Simulation summary

## Ba3Al2Ge4 [P31m]
linear response in r2SCAN results
dimensionless e-ph coupling constant: 1.09